First-principles data

rVV10 predicts that the point defect Br_Te (next to 2 Mo and 1 Re) in molybdenum vanadium rhenium telluride Mo2VReTe8 [Pmm2, no. 25] (x_Br = 6.25%) has a DOS within ~0.4 eV of EF of 0.505 states/eV per atom, a spin polarisation of the electronic states near the Fermi level of -10.87 %, a total magnetization of the cell of 1.338 Bohr magnetons and a largest local magnetic moment (spin contribution) of 0.766 Bohr magnetons.

HSE06 predicts that the point defect Se_Te in TlMgKSiTe4 [I222, no. 23] (1/16 substitution) has a lattice parameter a of 7.061 angstrom, a unit cell dimension b of 8.546 angstrom, a c of 8.632 angstrom, an average nearest-neighbor distance at the 2-coordinate dopant site of 2.452 angstrom and a change in cell volume per atom of -0.663 %.

r2SCAN gives the (100) face of cesium uranate [I4/mmm, no. 139] (8.7 Å thick film) an ionization potential (IP) of 3.67 eV.

PBEsol+U predicts that the lithium vanadium fluoride Li2VF6 [P42/mnm, no. 136] has a largest local magnetic moment (spin contribution) of 0.967 Bohr magnetons.

r2SCAN+SOC gives the point defect Al_Zn in titanium gold zinc carbide Ti4AuZnC2 [P-6m2, no. 187] (1/4 substitution) a substitution energy of -0.62 eV.

TM gives the point defect Cr_Ta in double perovskite strontium aluminum tantalate (1/4 substitution) a theoretical energy gap between occupied and unoccupied states of 0.000 eV.

PBEsol predicts that TlLaSSe [R3m, no. 160] has an orientationally averaged effective hole mass (harmonic average) of 0.360 m₀, a Hill shear modulus of 21.14 GPa, a Hill-averaged Young's modulus of 54.22 GPa, a second-order elastic constant C11 of 74.77 GPa and a second-order elastic constant C12 of 25.47 GPa.

PBEsol gives the neutral point defect V_Si (site 4 of 4) in NbSi4C5 [P3m1, no. 156] (70 atoms per supercell) a DOS within ~0.4 eV of EF of 0.301 states/eV per atom.